{"formula": "4H-silicon carbide", "case": "Ir_Si, 4H, hex. Si site, net charge +1, 1E+20 defects/cc, excl. free-carrier scattering", "xc": "HSE06 (partly with r²SCAN force constants) + T-matrix and Boltzmann transport", "remark": "the same calculation in r2SCAN missed its lab check on dopants that give free carriers; the defect's scattering is probably a little low; from a small supercell, whose images affect the defect strongly", "⟨τph-def⁻¹⟩ at 2 THz (IFC perturbation only) [ns⁻¹]": 0.043, "⟨τph-def⁻¹⟩ at 3 THz (IFC perturbation only) [ns⁻¹]": 0.24, "⟨τph-def⁻¹⟩ at 4 THz (IFC perturbation only) [ns⁻¹]": 0.87, "⟨τph-def⁻¹⟩ at 6 THz (IFC perturbation only) [ns⁻¹]": 9.3, "⟨τph-def⁻¹⟩ at 8 THz (IFC perturbation only) [ns⁻¹]": 100, "⟨τph-def⁻¹⟩ at 12 THz (IFC perturbation only) [ns⁻¹]": 53}
{"formula": "carbon", "sg": "No. 227", "case": "N_C, q = -1, n_def = 1 × 10²⁰ cm⁻³, no scattering by free carriers", "xc": "PBEsol (partly with r²SCAN force constants) + T-matrix and Boltzmann transport", "remark": "the same calculation in r2SCAN missed its lab check on dopants that give free carriers; from a small supercell, whose images affect the defect strongly", "⟨τph-def⁻¹⟩ at 4 THz (IFC perturbation only) [ns⁻¹]": 0.21, "⟨τph-def⁻¹⟩ at 6 THz (IFC perturbation only) [ns⁻¹]": 1.2, "⟨τph-def⁻¹⟩ at 8 THz (IFC perturbation only) [ns⁻¹]": 4.8, "⟨τph-def⁻¹⟩ at 12 THz (IFC perturbation only) [ns⁻¹]": 45, "⟨τph-def⁻¹⟩ at 16 THz (IFC perturbation only) [ns⁻¹]": 110, "⟨τph-def⁻¹⟩ at 24 THz (IFC perturbation only) [ns⁻¹]": 62}
{"formula": "cubic BAs", "sg": "F-43m", "case": "interstitial Al, charge +1, no free-carrier scattering, 1e20 defects/cm³", "xc": "r²SCAN + T-matrix and Boltzmann transport", "remark": "this method missed its lab check on dopants that give free carriers; rough, as its electronic state depends on the k-points", "⟨τph-def⁻¹⟩ at 1.5 THz (IFC perturbation only) [ns⁻¹]": 0.43, "⟨τph-def⁻¹⟩ at 2 THz (IFC perturbation only) [ns⁻¹]": 1.5, "⟨τph-def⁻¹⟩ at 3 THz (IFC perturbation only) [ns⁻¹]": 10, "⟨τph-def⁻¹⟩ at 4 THz (IFC perturbation only) [ns⁻¹]": 59, "⟨τph-def⁻¹⟩ at 6 THz (IFC perturbation only) [ns⁻¹]": 100, "⟨τph-def⁻¹⟩ at 8 THz (IFC perturbation only) [ns⁻¹]": 96}
{"formula": "w-aluminum nitride", "case": "Pt_Al, charge state -3, off-center Pt, free-carrier scattering neglected, defect concentration 1×10²⁰ cm⁻³", "xc": "r²SCAN + T-matrix and Boltzmann transport", "remark": "this method missed its lab check on dopants that give free carriers; the defect's scattering is probably a little low", "⟨τph-def⁻¹⟩ at 2 THz (IFC perturbation only) [ns⁻¹]": 1.1, "⟨τph-def⁻¹⟩ at 3 THz (IFC perturbation only) [ns⁻¹]": 7.3, "⟨τph-def⁻¹⟩ at 4 THz (IFC perturbation only) [ns⁻¹]": 58, "⟨τph-def⁻¹⟩ at 6 THz (IFC perturbation only) [ns⁻¹]": 170, "⟨τph-def⁻¹⟩ at 8 THz (IFC perturbation only) [ns⁻¹]": 210, "⟨τph-def⁻¹⟩ at 12 THz (IFC perturbation only) [ns⁻¹]": 190}
{"formula": "zinc-blende Ge0.5Si0.5", "case": "Sb_Si, modeled as ordered, q = +1 defects at 1E20/cm³, no phonon scattering by electrons or holes", "xc": "PBEsol (partly with r²SCAN force constants) + T-matrix and Boltzmann transport", "remark": "the same calculation in r2SCAN missed its lab check on dopants that give free carriers; the real, disordered material conducts heat much less well", "⟨τph-def⁻¹⟩ at 0.5 THz (IFC perturbation only) [ns⁻¹]": 0.0011, "⟨τph-def⁻¹⟩ at 1 THz (IFC perturbation only) [ns⁻¹]": 0.023, "⟨τph-def⁻¹⟩ at 1.5 THz (IFC perturbation only) [ns⁻¹]": 0.20, "⟨τph-def⁻¹⟩ at 2 THz (IFC perturbation only) [ns⁻¹]": 2.4, "⟨τph-def⁻¹⟩ at 3 THz (IFC perturbation only) [ns⁻¹]": 26, "⟨τph-def⁻¹⟩ at 4 THz (IFC perturbation only) [ns⁻¹]": 14}
{"formula": "beta-gallium(III) oxide", "sg": "No. 12", "case": "As_O, 3-coordinated O site shared by two Ga tetrahedra, net charge -1, arsenic shifted off the lattice site, phonon–carrier scattering omitted, N_defect = 1×10^20 cm^-3", "xc": "r²SCAN + T-matrix and Boltzmann transport", "remark": "this method missed its lab check on dopants that give free carriers; the defect's scattering is probably a little low; the longest shear waves are probably too slow", "⟨τph-def⁻¹⟩ at 1 THz (IFC perturbation only) [ns⁻¹]": 1.4}
{"formula": "zinc-blende aluminum arsenide", "case": "Ti_Al, q = +1, n_def = 1 × 10²⁰ cm⁻³, no scattering by free carriers", "xc": "PBEsol (partly with r²SCAN force constants) + T-matrix and Boltzmann transport", "remark": "the same calculation in r2SCAN missed its lab check on dopants that give free carriers; the defect's scattering is probably a little low", "⟨τph-def⁻¹⟩ at 0.5 THz (IFC perturbation only) [ns⁻¹]": 0.050, "⟨τph-def⁻¹⟩ at 1 THz (IFC perturbation only) [ns⁻¹]": 0.97, "⟨τph-def⁻¹⟩ at 1.5 THz (IFC perturbation only) [ns⁻¹]": 6.6, "⟨τph-def⁻¹⟩ at 2 THz (IFC perturbation only) [ns⁻¹]": 34, "⟨τph-def⁻¹⟩ at 3 THz (IFC perturbation only) [ns⁻¹]": 53, "⟨τph-def⁻¹⟩ at 4 THz (IFC perturbation only) [ns⁻¹]": 47}
{"formula": "diamond cubic silicon", "sg": "No. 227", "case": "Nb_Si, charge state -1, 2 unpaired electrons, free-carrier scattering neglected, defect concentration 1 × 10²⁰ cm⁻³", "xc": "HSE06 (partly with r²SCAN force constants) + T-matrix and Boltzmann transport", "remark": "the same calculation in r2SCAN missed its lab check on dopants that give free carriers; leaves out scattering by the defect's spin or reorientation; from a small supercell, whose images affect the defect strongly", "⟨τph-def⁻¹⟩ at 1 THz (IFC perturbation only) [ns⁻¹]": 0.22, "⟨τph-def⁻¹⟩ at 1.5 THz (IFC perturbation only) [ns⁻¹]": 1.2, "⟨τph-def⁻¹⟩ at 2 THz (IFC perturbation only) [ns⁻¹]": 4.6, "⟨τph-def⁻¹⟩ at 3 THz (IFC perturbation only) [ns⁻¹]": 140, "⟨τph-def⁻¹⟩ at 4 THz (IFC perturbation only) [ns⁻¹]": 220, "⟨τph-def⁻¹⟩ at 6 THz (IFC perturbation only) [ns⁻¹]": 120}